Simulation summary

a-InGaZnO₄ model prepared by cooling at 270 K/ps, O atom (neighbours Zn at 1.99 Å (which has 4 O), Zn at 2.03 Å (4 O), Ga at 2.09 Å (5 O), In at 2.19 Å (6 O); 3.19 Å from the defect) at an O vacancy holding two H (charge 0; as two H on metals; the missing O was bonded to 1 In, 1 Ga and 2 Zn; nearest metals Ga at 1.9 Å, Zn at 2.1 Å, Zn at 3.1 Å, In at 3.3 Å and In at 3.4 Å) by r²SCAN ΔSCF (remark: not checked against measurements; a learned potential made the glass; includes a lasting rearrangement of the glass) -> O 1s XPS binding energy shift vs. the mean over O atoms in the defect-free film 0.24 eV
amorphous SiO₂ with 1.4 free OH groups per nm², recoil ejection of OH from the surface, kick along the outward normal to the group OH as a whole, which has 1 O-Si bond to the surface and whose O lies 0.11 Å below the highest atom, 1.45 nm² cell at 0 K by HSE06 on r²SCAN geometries (remark: not checked against measurements; a learned potential made the glass) -> energy required to fully detach neutral OH without re-optimisation of either fragment 5.81 eV
diamond cubic Si (Fd-3m), O on Si's site, charge 0 by DFT-r2SCAN (remark: such values missed their lab check; one k-point can split like atoms by about 0.3 eV; the frozen core may make Si's shifts 10 to 20% too large) -> Si 2p binding-energy shift from the defect-free crystal in the initial-state approximation (average of 2 atoms 1.9 Å from the defect center) 0.88 eV, Si 2p binding-energy shift from the defect-free crystal in the initial-state approximation (average of 2 atoms 2.6 Å from the defect center) 0.34 eV, Si 2p binding-energy shift from the defect-free crystal in the initial-state approximation (average of 4 atoms 3.5 Å from the defect center) -0.15 eV, Si 2p binding-energy shift from the defect-free crystal in the initial-state approximation (average of 2 atoms 3.6 Å from the defect center) 0.17 eV, Si 2p binding-energy shift from the defect-free crystal in the initial-state approximation (average of 2 atoms 3.7 Å from the defect center) 0.22 eV, Si 2p binding-energy shift from the defect-free crystal in the initial-state approximation (average of 2 atoms 4.1 Å from the defect center) -0.08 eV
reaction Ru(PhEt)(chd)* → Ru(PhEt)* + chd* on Ru(0001), PhEt: ethylbenzene, chd: 1,3-cyclohexadiene by harmonic transition-state theory on r²SCAN+rVV10//rev-vdW-DF2 (remark: the same calculation in rev-vdW-DF2 missed its lab check on barriers; the path may rise further; only an estimate, as no saddle converged) -> log₁₀ of the forward rate constant kf (s⁻¹) at 200 °C -5.0, log₁₀ of the forward rate constant kf (s⁻¹) at 300 °C -1.8, log₁₀ of the forward rate constant kf (s⁻¹) at 400 °C 0.5, 300 °C reverse rate constant per site at unit coverages, log10(k/s⁻¹) -23.3, log10 of the reactive sticking probability at 300 °C 0.0
amorphous HfO₂ with 6.7 OH per 100 Å² of surface, reaction C6H11O* + H2O → C6H12O + OH* at a full inhibitor layer of 3-hexyne (bound by hexyne + H* → C6H11*; 2.5 per nm²), 1.19 nm² cell, gas at 10 Pa by transition-state theory on r²SCAN+rVV10 (remark: this method missed its lab check on layers' densities and losses; one patch of a glass that a learned potential made) -> Arrhenius Ea of the reaction from the adsorbed state at 250 °C 0.79 eV, log10 of the prefactor of the reaction from the adsorbed state in s⁻¹ at 250 °C 12.8, log k (base 10, k in s⁻¹) for the surface reaction from the adsorbed state at 250 °C 5.2, decadic logarithm of the reverse reaction rate constant, k in s⁻¹, at 250 °C 13.0, activation energy from the local Arrhenius slope for gaseous product desorption at 250 °C 0.60 eV, log10 of the frequency factor for desorption of the gaseous product in s⁻¹ at 250 °C 18.3
aqueous cleavage of the Ge-O bond of GeH(GeH3)2-OH (a cluster model of germanium) by F⁻, 3 further explicit waters, etchant at 1 mol/L, associative path by r²SCAN-D4/SMD//B3LYP-D4 (remark: this method missed its lab check; in ωB97M-V/SMD it lies below a neighboring minimum, so is no barrier from that side) -> ΔG‡(TS2, H transfer) measured from the separated reactants at 25 °C 64.4 kJ mol⁻¹